Simulation summary

Within r²SCAN, Cl on O's site in amorphous InGaZnO4 of low density (5.53 g/cm³) (charge +1, as a chloride ion, with Cl bonded to In at 2.45 Å, Ga at 2.47 Å, In at 2.62 Å, In at 2.75 Å) (remark: a learned potential made the glass) is found to have a highest harmonic wavenumber of the defect with the host atoms frozen of 308 cm-1 and a Bader charge q_Bader of that Cl of -0.66 e.
Within r²SCAN, substitutional Cl on the O site in amorphous In-Ga-O (In:Ga = 3:1) (charge -1, as a chloride ion, with two electrons trapped near it, with Cl bonded to Ga at 2.25 Å, In at 2.64 Å, In at 2.74 Å) (remark: a learned potential made the glass) is found to have a highest harmonic wavenumber of the defect with the host atoms frozen of 300 cm-1 and a Bader charge q_Bader of that Cl of -0.62 e.
Within r²SCAN, interstitial oxygen in amorphous indium gallium zinc oxide (In:Ga:Zn = 1:2:1) (charge -2, as an oxide ion, with O bonded to Ga at 1.80 Å, Ga at 1.91 Å, Zn at 1.97 Å) (remark: a learned potential made the glass) is found to have a highest harmonic wavenumber of the defect with the host atoms frozen of 708 cm-1 and a Bader charge q_Bader of that O of -1.33 e.
substitutional F at the O site in a-InGaZnO with In:Ga:Zn = 1:4:1 (charge -1, as a fluoride ion, with two electrons trapped near it, with F bonded to Ga at 2.09 Å, Zn at 2.15 Å, Zn at 2.27 Å) was studied in r²SCAN (remark: a learned potential made the glass; the ion has left its site, so it's more like an interstitial near a neutral vacancy), where its highest harmonic wavenumber of the defect with the host atoms frozen equals 343 cm-1 and its Bader charge q_Bader of that F equals -0.82 e.
interstitial fluorine in amorphous indium gallium zinc oxide (In:Ga:Zn = 2:3:1) (q = -1, fluoride, d(F–Ga) = 1.98 Å, d(F–In) = 2.19 Å) was studied in r²SCAN (remark: a learned potential made the glass), where its highest harmonic wavenumber of the defect with the host atoms frozen equals 402 cm-1 and its Bader charge q_Bader of that F equals -0.82 e.
one added water molecule (whole or as two hydroxyls) in amorphous Ga-Zn oxide (Ga:Zn = 5:1) (charge 0, as two hydroxyls, with O bonded to Ga at 1.90 Å, Ga at 1.93 Å, Zn at 2.18 Å, and O bonded to Ga at 1.89 Å) was studied in r²SCAN (remark: a learned potential made the glass), where its highest harmonic wavenumber of the defect with the host atoms frozen equals 3795 cm-1 and its Bader charge averaged over those O atoms equals -1.29 e.
Within r²SCAN, substitutional F at the O site in a-InGaZnO with In:Ga:Zn = 4:2:3 (charge -1, as a fluoride ion, with two electrons trapped near it, with F bonded to In at 2.07 Å, In at 2.21 Å, In at 2.26 Å) (remark: a learned potential made the glass; in a larger cell the conduction band may take its electrons) is found to have a highest harmonic wavenumber of the defect with the host atoms frozen of 472 cm-1 and a Bader charge q_Bader of that F of -0.81 e.
substitutional F at the O site in a-InGaZnO with In:Ga:Zn = 3:1:1 (charge +1, as a fluoride ion, with F bonded to Ga at 1.95 Å, In at 2.32 Å, In at 2.42 Å, In at 2.61 Å) was studied in r²SCAN (remark: a learned potential made the glass), where its highest harmonic wavenumber of the defect with the host atoms frozen equals 378 cm-1 and its Bader charge q_Bader of that F equals -0.81 e.
substitutional F at the O site in a-InGaZnO with In:Ga:Zn = 2:1:1 (charge +1, as a fluoride ion, with F bonded to Ga at 1.98 Å, Ga at 2.02 Å, In at 2.25 Å, Zn at 2.31 Å) was studied in r²SCAN (remark: a learned potential made the glass), where its highest harmonic wavenumber of the defect with the host atoms frozen equals 413 cm-1 and its Bader charge q_Bader of that F equals -0.80 e.
substitutional F on the O site in amorphous Ga-Zn-O (Ga:Zn = 1:5) (charge state +1, fluoride ion, F–Zn bond lengths 2.05, 2.06 and 2.06 Å) was studied in r²SCAN (remark: a learned potential made the glass), where its highest harmonic wavenumber of the defect with the host atoms frozen equals 335 cm-1 and its Bader charge q_Bader of that F equals -0.79 e.
substitutional F on the O site in amorphous Ga-Zn-O (Ga:Zn = 1:1) (charge state +1, fluoride ion, bond lengths F–Ga 1.99 Å, F–Zn 2.08 and 2.22 Å) was studied in r²SCAN (remark: a learned potential made the glass), where its highest harmonic wavenumber of the defect with the host atoms frozen equals 348 cm-1 and its Bader charge q_Bader of that F equals -0.79 e.
interstitial fluorine in amorphous indium gallium zinc oxide (In:Ga:Zn = 2:1:2) (charge -1, as a fluoride ion, with F bonded to Zn at 2.06 Å, Zn at 2.09 Å, In at 2.37 Å) was studied in r²SCAN (remark: a learned potential made the glass), where its highest harmonic wavenumber of the defect with the host atoms frozen equals 357 cm-1 and its Bader charge q_Bader of that F equals -0.80 e.
Within r²SCAN, substitutional Cl on the O site in amorphous In-Ga-O (In:Ga = 1:5) (charge +1, as a chloride ion, with Cl bonded to Ga at 2.48 Å, In at 2.51 Å) (remark: a learned potential made the glass) is found to have a highest harmonic wavenumber of the defect with the host atoms frozen of 250 cm-1 and a Bader charge q_Bader of that Cl of -0.65 e.
chlorine interstitial defect in a-In-Ga-O, In/Ga = 1/2 (charge -1, as a chloride ion, with Cl bonded to Ga at 2.38 Å, In at 2.55 Å, In at 2.75 Å) was studied in r²SCAN (remark: a learned potential made the glass), where its highest harmonic wavenumber of the defect with the host atoms frozen equals 284 cm-1 and its Bader charge q_Bader of that Cl equals -0.62 e.